## Mo2AlGe3 (P1)
DFT-r2SCAN results
mean Bader basin volume (Mo): 17.0 Å³
mean Bader basin volume (Al): 7.5 Å³
mean Bader basin volume (Ge): 16.1 Å³

## C₁₂H₈N₄S (C2/c, no. 15)
r²SCAN+rVV10 results
mean Bader basin volume (C): 9.8 Å³
mean Bader basin volume (H): 5.8 Å³
mean Bader basin volume (N): 15.3 Å³
mean Bader basin volume (S): 22.5 Å³

## LiRh₂Ga (Fm-3m, no. 225)
DFT-r2SCAN results
mean Bader basin volume (Li): 2.8 Å³
mean Bader basin volume (Rh): 18.4 Å³
mean Bader basin volume (Ga): 11.5 Å³

## C₁₂H₃₀Cl₂N₂NiO₆ (P-1, no. 2)
r²SCAN+rVV10 results
mean Bader basin volume (N): 8.4 Å³
mean Bader basin volume (H): 5.2 Å³
mean Bader basin volume (Ni): 8.9 Å³
mean Bader basin volume (C): 7.3 Å³
mean Bader basin volume (O): 14.1 Å³
mean Bader basin volume (Cl): 33.4 Å³

## Lu₂Ni₁₂P₇ (P-6, no. 174)
DFT-r2SCAN results
mean Bader basin volume (Lu): 12.9 Å³
mean Bader basin volume (Ni): 10.5 Å³
mean Bader basin volume (P): 14.3 Å³

## CH₅B₉Br₅Cs (P4/nmm, no. 129)
r²SCAN+rVV10 results
mean Bader basin volume (Cs): 39.5 Å³
mean Bader basin volume (B): 6.1 Å³
mean Bader basin volume (C): 14.5 Å³
mean Bader basin volume (H): 10.9 Å³
mean Bader basin volume (Br): 38.2 Å³

## CaMg₂Cu₂Si₂ (R-3m, no. 166)
DFT-r2SCAN results
mean Bader basin volume (Ca): 14.2 Å³
mean Bader basin volume (Mg): 6.3 Å³
mean Bader basin volume (Cu): 20.0 Å³
mean Bader basin volume (Si): 29.4 Å³

## Zr4RhIr2 (R-3m)
DFT-r2SCAN results
mean Bader basin volume (Zr): 14.5 Å³
mean Bader basin volume (Rh): 20.1 Å³
mean Bader basin volume (Ir): 29.3 Å³

## Ca₂Ir₄Ga₃Ge (P-4m2, no. 115)
DFT-r2SCAN results
mean Bader basin volume (Ca): 13.3 Å³
mean Bader basin volume (Ir): 24.7 Å³
mean Bader basin volume (Ga): 13.7 Å³
mean Bader basin volume (Ge): 15.9 Å³

## Fr₂NaAlH₆ (Fm-3m, no. 225)
DFT-r2SCAN results
mean Bader basin volume (Fr): 37.5 Å³
mean Bader basin volume (Na): 11.0 Å³
mean Bader basin volume (Al): 5.0 Å³
mean Bader basin volume (H): 12.8 Å³

## Ho₂S₃ (P2₁/m, no. 11)
DFT-r2SCAN results
mean Bader basin volume (Ho): 15.4 Å³
mean Bader basin volume (S): 28.8 Å³

## CuH₈C₁₀O₄F₆ (P-1, no. 2)
r²SCAN+rVV10 results
mean Bader basin volume (Cu): 11.3 Å³
mean Bader basin volume (H): 5.9 Å³
mean Bader basin volume (C): 8.0 Å³
mean Bader basin volume (O): 14.9 Å³
mean Bader basin volume (F): 14.9 Å³

## TaWSi₄ (C2/m, no. 12)
DFT-r2SCAN results
mean Bader basin volume (Ta): 13.5 Å³
mean Bader basin volume (W): 15.5 Å³
mean Bader basin volume (Si): 13.7 Å³

## La₃CoSi₃ (P-1, no. 2)
DFT-r2SCAN results
mean Bader basin volume (La): 24.7 Å³
mean Bader basin volume (Co): 16.6 Å³
mean Bader basin volume (Si): 24.0 Å³

## Na₄PuO₅ (I4/m, no. 87)
r²SCAN+U results
mean Bader basin volume (Na): 8.1 Å³
mean Bader basin volume (Pu): 14.2 Å³
mean Bader basin volume (O): 16.4 Å³

## HfRh2Ir (P4/mmm)
DFT-r2SCAN results
mean Bader basin volume (Hf): 11.3 Å³
mean Bader basin volume (Rh): 15.6 Å³
mean Bader basin volume (Ir): 18.0 Å³